Calculated properties

An O atom (bonded to 1 Ga and 2 Zn; 2.13 Å from the defect) at interstitial H (charge -1; as a hydroxyl; nearest metals Zn at 2.4 Å, Zn at 2.6 Å, In at 2.8 Å, In at 2.8 Å and In at 2.9 Å) in a-InGaZnO4 was studied in LAK on r2SCAN geometries (remark: such values missed their lab check; a learned potential made the glass; it may ionize in a larger cell; metals trap two of the electrons, and in HSE06 such forms are almost never as stable as charge +1), where its ¹⁷O QCC (C_Q) equals 4.55 MHz.